Compound & Space group & Theory & Remark & ΔH$_f$ [eV atom⁻¹] & measured \\
\hline
orthorhombic Hg$_3$STe$_2$ & Imm2, orthorhombic & DFT-PBEsol & - & -0.2 & - \\
hexagonal ScTiB$_4$ & P6/mmm, hexagonal & OFR2 & - & -1.0 & - \\
tetragonal Ca$_2$PtPd & P4/mmm, tetragonal & SCAN & - & -0.8 & - \\
trigonal LiSnP & P3m1, trigonal & r²SCAN+rVV10 & - & -0.4 & - \\
tetragonal CuAgAl$_2$Se$_4$ & I-4, tetragonal & DFT-PBEsol & - & -0.6 & - \\
tetragonal AgAlSiSe$_4$ & I-4, tetragonal & r²SCAN+D3(BJ)+SOC & - & -0.6 & - \\
triclinic SrAgBr$_6$ & P-1, triclinic & DFT-PBEsol & - & -1.0 & - \\
rhombohedral Ti$_2$InS & R3m, rhombohedral & PET-MAD-S 1.6 (machine-learned potential) & - & -0.9 & - \\
SbN2F5 & Immm & r²SCAN+D3(BJ) & - & -1.8 & - \\
orthorhombic ScInZr$_2$O$_4$ & Cmmm, orthorhombic & MACE-MPA-0 (machine-learned potential) & - & -2.3 & - \\
triclinic CsVSSe$_2$ & P-1, triclinic & N12 & - & -0.9 & - \\
rhombohedral ScFeO$_3$ & R-3c, rhombohedral & DFT-PBEsol & doubtful & -2.3 & - \\
orthorhombic ZnTiO$_3$ & Cmc2$_1$, orthorhombic & SOGGA & - & -2.4 & ZnTiO3 (R-3): formation enthalpy -309.1 kcal/mol (298 K) \\
tetragonal Na$_2$CdSnS$_4$ & I-4, tetragonal & DFT-PBEsol & - & -0.8 & - \\
orthorhombic Y$_2$C & Cmcm, orthorhombic & AM05 & doubtful: it includes the strain energy of another functional's geometry & -0.2 & - \\
hexagonal Au$_5$Si & P-62m, hexagonal & PET-OMat-S (machine-learned potential) & - & 0.1 & - \\